Computed values

* InP (indium monophosphide) (F-43m, No. 216), sheared along [001] on (110), cell otherwise free to relax: DFT (r2SCAN) interatomic distance of the most elongated In-P neighbor pair at 0% applied shear strain 2.558 Å, interatomic distance of the most elongated In-P neighbor pair at 1.4% applied shear strain 2.563 Å, interatomic distance of the most elongated In-P neighbor pair at 3.5% applied shear strain 2.573 Å, interatomic distance of the most elongated In-P neighbor pair at 7% applied shear strain 2.589 Å, interatomic distance of the most elongated In-P neighbor pair at 10.5% applied shear strain 2.609 Å, interatomic distance of the most elongated In-P neighbor pair at 14% applied shear strain 2.630 Å